Computed values

crystal; space group; case; functional; result
Ca2SnO4; Pbam; at p = 6 GPa; PBEsol; "min. optical phonon freq. at Γ (imag. as negative) 107.7 cm^-1; direction-averaged optical dielectric constant 4.003; polarization-averaged long-wavelength refractive index 2.001"
Y2Co2RhSi; C2/m; -; PBEsol; "density of states within about 0.2 eV of the Fermi energy 0.810 states/eV per atom; VRH shear modulus G 55.38 GPa; polycrystalline Young's modulus (Hill) 147.8 GPa; Poisson's ratio (Voigt–Reuss–Hill average) 0.334; polycrystalline longitudinal elastic wave velocity vl 5.391 km s⁻¹; aggregate shear-wave velocity VS 2.692 km s⁻¹"